DFT results

the (11-20) ZnBeO2 surface [P3m1, trigonal] (4.5 Å thick layer) was studied in DFT (PBE), where its IP equals 6.20 eV. The (11-20) surface of InScZnO4 [R3m] (8.5 Å film) was studied in DFT (PBEsol), where its IP equals 5.40 eV. Within DFT (LDA), a sheet of Hf3ZrSe8 [C2/m] (1 layer) is found to have an IP of 5.78 eV. The (10-10) surface of K2PtF6 [P-3m1] (10.2 Å film) was studied in DFT (r2SCAN), where its IP equals 6.32 eV.